Calculated properties

Within r2SCAN, ReBa2RbO6 [P2_1/c] is found to have a size of the Ba NMR quadrupolar coupling CQ of 51.9 MHz, a frequency of the uppermost Ba NQR line of 28.3 MHz, an electric field gradient Vzz at Re of 1.96 ×10²¹ V/m², an EFG asymmetry parameter η at the Re site of 0.39, a size of the Re NMR quadrupolar coupling CQ of 92.1 MHz and a frequency of the uppermost Re NQR line of 26.9 MHz. Within r2SCAN+U, MgTiMoP3O12 [R3c] is found to have a size of the Ti NMR quadrupolar coupling CQ of 0.901 MHz, a frequency of the uppermost Ti NQR line of 0.193 MHz, an electric field gradient Vzz at Mo of 2.18 ×10²¹ V/m², an EFG asymmetry parameter η at the Mo site of 0.00, a size of the Mo NMR quadrupolar coupling CQ of 1.16 MHz and a frequency of the uppermost Mo NQR line of 0.348 MHz. Within r2SCAN+U, VNaRb2OF5 [I4mm] is found to have a size of the Na NMR quadrupolar coupling CQ of 0.402 MHz, a frequency of the uppermost Na NQR line of 0.201 MHz, an electric field gradient Vzz at V of 0.61 ×10²¹ V/m², an EFG asymmetry parameter η at the V site of 0.00, a size of the V NMR quadrupolar coupling CQ of 0.765 MHz and a frequency of the uppermost V NQR line of 0.164 MHz. CdLi3Na3Cl8 [R-3m] was studied in r2SCAN, where its size of the Li NMR quadrupolar coupling CQ equals 0.012 MHz, its frequency of the uppermost Li NQR line equals 0.006 MHz, its electric field gradient Vzz at Cd equals 1.26 ×10²¹ V/m² and its EFG asymmetry parameter η at the Cd site equals 0.00. Within r2SCAN, BiLuO4 [P2/c] is found to have a size of the Bi NMR quadrupolar coupling CQ of 226 MHz and a frequency of the uppermost Bi NQR line of 37.7 MHz. Within r2SCAN+rVV10, KBiCdBr6 [P-31c] is found to have a size of the Bi NMR quadrupolar coupling CQ of 5.32 MHz, a frequency of the uppermost Bi NQR line of 0.887 MHz, an electric field gradient Vzz at Cd of -0.31 ×10²¹ V/m², an EFG asymmetry parameter η at the Cd site of 0.00, an electric field gradient Vzz at Br of -19.5 ×10²¹ V/m² and an EFG asymmetry parameter η at the Br site of 0.67. Within r2SCAN+rVV10, C11H9ClN4OS2 [P-1] is found to have a size of the Cl NMR quadrupolar coupling CQ of 68.2 MHz and a frequency of the uppermost Cl NQR line of 34.2 MHz. CuRhCoHf [Pmmm] was studied in r2SCAN, where its size of the Co NMR quadrupolar coupling CQ equals 45.6 MHz, its frequency of the uppermost Co NQR line equals 9.77 MHz, its electric field gradient Vzz at Rh equals -8.22 ×10²¹ V/m², its EFG asymmetry parameter η at the Rh site equals 0.36, its electric field gradient Vzz at Cu equals 2.38 ×10²¹ V/m² and its EFG asymmetry parameter η at the Cu site equals 0.66. HfAg2Cs2Te4 [C222] was studied in r2SCAN+rVV10, where its size of the Hf NMR quadrupolar coupling CQ equals 134 MHz, its frequency of the uppermost Hf NQR line equals 28.8 MHz, its electric field gradient Vzz at Te equals 15.2 ×10²¹ V/m² and its EFG asymmetry parameter η at the Te site equals 0.74. NbOI2 [C2] was studied in r2SCAN+rVV10, where its size of the O NMR quadrupolar coupling CQ equals 1.56 MHz and its frequency of the uppermost O NQR line equals 0.467 MHz. Within r2SCAN, ReNa2F6 [P4_2/mnm] is found to have a size of the Re NMR quadrupolar coupling CQ of 340 MHz and a frequency of the uppermost Re NQR line of 98.1 MHz. AlCaAs [Pnma] was studied in r2SCAN, where its size of the Al NMR quadrupolar coupling CQ equals 9.94 MHz, its frequency of the uppermost Al NQR line equals 2.84 MHz, its electric field gradient Vzz at As equals 11.4 ×10²¹ V/m², its EFG asymmetry parameter η at the As site equals 0.19, its size of the As NMR quadrupolar coupling CQ equals 85.5 MHz and its frequency of the uppermost As NQR line equals 43.0 MHz. CsAlN4H8 [P4/n] was studied in r2SCAN+rVV10, where its size of the Al NMR quadrupolar coupling CQ equals 3.14 MHz, its frequency of the uppermost Al NQR line equals 0.943 MHz, its electric field gradient Vzz at N equals -6.97 ×10²¹ V/m², its EFG asymmetry parameter η at the N site equals 0.74, its size of the N NMR quadrupolar coupling CQ equals 3.45 MHz and its frequency of the uppermost N NQR line equals 3.22 MHz. VLiK2Br6 [C2/m] was studied in r2SCAN+U+rVV10, where its size of the Li NMR quadrupolar coupling CQ equals 0.034 MHz, its frequency of the uppermost Li NQR line equals 0.018 MHz, its electric field gradient Vzz at V equals 6.88 ×10²¹ V/m², its EFG asymmetry parameter η at the V site equals 0.59, its size of the V NMR quadrupolar coupling CQ equals 8.65 MHz and its frequency of the uppermost V NQR line equals 1.79 MHz. lutetium orthotantalate [I4_1/a] was studied in r2SCAN, where its size of the Ta NMR quadrupolar coupling CQ equals 1700 MHz, its frequency of the uppermost Ta NQR line equals 364 MHz, its electric field gradient Vzz at O equals 1.41 ×10²¹ V/m², its EFG asymmetry parameter η at the O site equals 0.11, its size of the O NMR quadrupolar coupling CQ equals 0.870 MHz and its frequency of the uppermost O NQR line equals 0.260 MHz. NbLa2CaO6 [R-3] was studied in r2SCAN, where its size of the La NMR quadrupolar coupling CQ equals 90.0 MHz, its frequency of the uppermost La NQR line equals 19.3 MHz, its electric field gradient Vzz at Nb equals -8.52 ×10²¹ V/m², its EFG asymmetry parameter η at the Nb site equals 0.00, its size of the Nb NMR quadrupolar coupling CQ equals 65.9 MHz and its frequency of the uppermost Nb NQR line equals 11.0 MHz. Within r2SCAN, Nb8Co2PdSb4 [I-42m] is found to have a size of the Co NMR quadrupolar coupling CQ of 8.93 MHz, a frequency of the uppermost Co NQR line of 1.81 MHz, an electric field gradient Vzz at Pd of -0.75 ×10²¹ V/m², an EFG asymmetry parameter η at the Pd site of 0.05, a size of the Pd NMR quadrupolar coupling CQ of 12.0 MHz and a frequency of the uppermost Pd NQR line of 3.61 MHz. GaCoNb6 [Pm-3] was studied in r2SCAN, where its size of the Co NMR quadrupolar coupling CQ equals 6.85 MHz, its frequency of the uppermost Co NQR line equals 1.40 MHz, its electric field gradient Vzz at Ga equals -0.25 ×10²¹ V/m², its EFG asymmetry parameter η at the Ga site equals 0.35, its size of the Ga NMR quadrupolar coupling CQ equals 1.03 MHz and its frequency of the uppermost Ga NQR line equals 0.524 MHz. ZnPtPdFe [I-4m2] was studied in r2SCAN, where its size of the Zn NMR quadrupolar coupling CQ equals 3.77 MHz and its frequency of the uppermost Zn NQR line equals 1.13 MHz. ThIn2Hg2I6 [C2/m] was studied in r2SCAN+rVV10, where its size of the Th NMR quadrupolar coupling CQ equals 395 MHz and its frequency of the uppermost Th NQR line equals 110 MHz. Al3RuSc [Pm-3m] was studied in r2SCAN, where its size of the Ru NMR quadrupolar coupling CQ equals 15.6 MHz and its frequency of the uppermost Ru NQR line equals 4.67 MHz. Mg2Rh5GeP2 [P4/mbm] was studied in r2SCAN, where its size of the Ge NMR quadrupolar coupling CQ equals 8.20 MHz, its frequency of the uppermost Ge NQR line equals 1.37 MHz, its electric field gradient Vzz at P equals -3.61 ×10²¹ V/m² and its EFG asymmetry parameter η at the P site equals 0.24. Within r2SCAN, BeZn2O3 [Imm2] is found to have a size of the Be NMR quadrupolar coupling CQ of 0.260 MHz and a frequency of the uppermost Be NQR line of 0.137 MHz. AlNi2Lu2 [Immm] was studied in r2SCAN, where its size of the Ni NMR quadrupolar coupling CQ equals 17.8 MHz, its frequency of the uppermost Ni NQR line equals 8.91 MHz, its electric field gradient Vzz at Al equals 2.45 ×10²¹ V/m², its EFG asymmetry parameter η at the Al site equals 0.59, its size of the Al NMR quadrupolar coupling CQ equals 8.67 MHz and its frequency of the uppermost Al NQR line equals 2.45 MHz. SnY4CSb [Cmcm] was studied in r2SCAN, where its size of the Sb NMR quadrupolar coupling CQ equals 107 MHz and its frequency of the uppermost Sb NQR line equals 32.1 MHz. Within r2SCAN+U, Ga4Mn3AcO12 [Im-3] is found to have a size of the Ga NMR quadrupolar coupling CQ of 1.82 MHz, a frequency of the uppermost Ga NQR line of 0.909 MHz, an electric field gradient Vzz at Ac of 0.00 ×10²¹ V/m², an electric field gradient Vzz at O of -7.07 ×10²¹ V/m², an EFG asymmetry parameter η at the O site of 0.22 and a size of the O NMR quadrupolar coupling CQ of 4.37 MHz. Within r2SCAN+U, CsPuBr6 [R-3m] is found to have a size of the Br NMR quadrupolar coupling CQ of 158 MHz and a frequency of the uppermost Br NQR line of 79.4 MHz. Within r2SCAN+U, CrCaKF6 [P-31c] is found to have a size of the Ca NMR quadrupolar coupling CQ of 3.20 MHz, a frequency of the uppermost Ca NQR line of 0.685 MHz, an electric field gradient Vzz at Cr of 0.42 ×10²¹ V/m², an EFG asymmetry parameter η at the Cr site of 0.00, a size of the Cr NMR quadrupolar coupling CQ of 1.54 MHz and a frequency of the uppermost Cr NQR line of 0.768 MHz. Within r2SCAN+U, TlFeNpO6 [P-31c] is found to have a size of the O NMR quadrupolar coupling CQ of 4.08 MHz and a frequency of the uppermost O NQR line of 1.09 MHz. CuNi6Mo [P4/mmm] was studied in r2SCAN, where its size of the Cu NMR quadrupolar coupling CQ equals 5.41 MHz and its frequency of the uppermost Cu NQR line equals 2.70 MHz. C8H12ClNO2 [Cc] was studied in r2SCAN+rVV10, where its size of the Cl NMR quadrupolar coupling CQ equals 6.30 MHz and its frequency of the uppermost Cl NQR line equals 3.30 MHz. Within r2SCAN, Cu3ZrSc2 [Cmmm] is found to have a size of the Zr NMR quadrupolar coupling CQ of 15.8 MHz and a frequency of the uppermost Zr NQR line of 4.71 MHz.